DFT (PBEsol) predicts that perovskite-type SrTiO$_{3}$ in which lanthanum replaces 1 of the strontium atoms and aluminum replaces 1 of the titanium atoms in 4 formula units (minimum-energy arrangement among those tried, (001) film, biaxial in-plane strain = -3%, P2, pseudocubic coordinates with a ≤ b, monodomain, strain clamped, T = 0 K) (remark: the same calculation in r2SCAN+rVV10 missed its lab check; for one orientation of the dopants; omits the quantum motion that keeps real SrTiO3 non-polar) has an out-of-plane differential permittivity averaged over fields from −1 to +1 MV/cm of 109, a polarisation response to a 1 MV/cm field normal to the film, in the less polarisable sense of 9.47 μC/cm2 and an out-of-plane energy storage density at 1 MV/cm (stiffer polarity) of 4.24 J/cm³. DFT (PBEsol) gives TiO$_{2}$:Al (rutile, 2 Al_Ti + 1 V_O in 16 f.u.) (lowest-energy configuration found, (110) film epitaxially strained to MoO$_{2}$, space group P1, axes of the ideal rutile cell with a ≤ b) (remark: not checked against measurements; the rutile cell can't hold a distortion that may lower it; functionals disagree on whether it's polar; for one orientation of the dopants; the cell is polar, so this may be a frozen ferroelectric's response; undoped rutile TiO2 comes out much too soft; includes local shifts around the defects) an ionic polarisation using formal charges of 8.0 μC/cm2. HISS gives Ru$_\text{Ga}$ in GaN (net magnetization 3 μB (q = 0), 4 μB (q = -1), metastable geometry for q = 0) (remark: a lower electronic state was found; the spin is unsure; such barriers missed their lab check, and real ones can be far lower) a height of the crossing point above the initial-state minimum in the configuration coordinate diagram, electron capture at q = 0 of 0.13 eV, an activation barrier for capture of an electron at charge 0, Marcus model of 0.15 eV and a hole capture barrier from Marcus theory (initial charge state -1) of 1.06 eV. DFT (r2SCAN) gives an O atom (bonded to 3 In and 1 Ga; 2.95 Å from the defect) at an O vacancy holding one H (charge -1; as H on metal; the missing O was bonded to 2 Ga and 2 Zn; nearest metals Zn at 1.3 Å, Zn at 1.6 Å, Ga at 2.3 Å, In at 2.8 Å and Ga at 3.2 Å) in a-InGaZnO$_{4}$ (cooling rate 3 K/ps) (remark: not checked against measurements; a learned potential made the glass; it may ionize in a larger cell; metals trap two of the electrons, and in HSE06 such forms are almost never as stable as charge +1; without the cell's charged background, about 0.2 eV higher per unit of positive charge; with the core hole its sign may differ) an initial-state O 1s core-level shift (CLS) from the mean O binding energy in the defect-free film of 0.46 eV and an initial-state oxygen 1s core-electron binding energy minus that of the same atom without the defect of 0.03 eV. r²SCAN-D4//ωB97X-D3(BJ) gives S⁺ production in the gas phase through e⁻ + SI → S⁺ + I + 2e⁻ (remark: not checked against measurements) a thermodynamic threshold energy at 0 K of 12.74 eV. optB88-vdW//rev-vdW-DF2 gives the reaction CH3CO* → CH3C* + O* on Mo(321) (remark: not checked against measurements) a reaction energy for separately adsorbed reactants and products of -1.47 eV. transition-state theory on ωB97M(2)//PBE0-D3(BJ) gives the gas-phase reaction TaF4(NiPr2) → TaF4(NHiPr) + propene (remark: not checked against measurements) a log10[k∞(200 °C)/s⁻¹] of -13.4, a log10[k∞(300 °C)/s⁻¹] of -8.6 and a log10[k∞(400 °C)/s⁻¹] of -5.3. ωB97M-V//ωB97X-D3(BJ) predicts that gaseous SnCl2(py) (name: dichloro(pyridine)tin) has a ΔE$_{relax}$ (cation, neutral geometry → cation geometry) of -0.58 eV and an energy change on structural relaxation of the anion after vertical electron attachment of -0.40 eV. transition-state theory on optB88-vdW//r²SCAN+rVV10 gives the reaction Hf(NMe2)4 → Hf(NMe2)3* + NMe2* (Hf(NMe2)4 = tetrakis(dimethylamido)hafnium) on clean Ru(0001) (surface cell area 1.01 nm², p = 10 Pa) (remark: r2SCAN+rVV10 missed its lab check on sticking probabilities; crowded by its periodic images; the product can fall back, so it assumes a further step that takes 1 s; with estimated vibrations) a log10 of net reaction events per site per second at 150 °C, disregarding competing reactions of 1.1, a log10 of net reaction events per site per second at 250 °C, disregarding competing reactions of 0.8, a log10 of net reaction events per site per second at 350 °C, disregarding competing reactions of 0.7 and a log10 of net reaction events per site per second at 450 °C, disregarding competing reactions of 0.6. r²SCAN+rVV10//rev-vdW-DF2 predicts that the reaction Ir(acac)2* + H* → Ir(acac)* + Hacac* on Si-terminated IrSi(011) (axes b < a < c) (Hacac: acetylacetone (enol), acac: acetylacetonate) (remark: this method puts whole depositions too far uphill) has a reaction energy for separately adsorbed reactants and products of 0.08 eV. rev-vdW-DF2//r²SCAN+rVV10 predicts that (cyclopentadienyl)tris(dimethylamido)hafnium adsorbed on β-Si3N4(0001) with 6.0 OH and 6.0 NH per nm² (1.50 nm² cell) (remark: not checked against measurements; the slab has a lower form) has a molecular E$_{ads}$, negative for exothermic adsorption of -0.59 eV. PBEsol ΔSCF on r²SCAN+rVV10 geometries gives an F atom (bonded to Mo, and to Hf of the surface; one of 3 alike) of intact adsorbed MoF6 on pristine monoclinic HfO$_{2}$($\bar{1}$11) (adsorbate coverage of 0.76 per nm²) (remark: not checked against measurements; at best metastable, as a reacted form is lower) a ΔE$_{B}$(F 1s) relative to Mo-bonded F in MoF$_{6}$ gas of -2.30 eV.